formula  symmetry  theory  abs. cross section per particle volume (small sphere in water, 400–700 nm) [μm²/μm³]  abs. cross section per particle volume (small sphere in water, 700–1350 nm) [μm²/μm³]
chalcopyrite TlCuSe2  -  r2SCAN  19  7.6
CaY2Al9  R-3m  r2SCAN  11  3.2